Within DFT-HSE06, AlGa3Sn4S4 (Pm) (at 1.5 GPa) is found to have a computed E_g of 0.0 eV.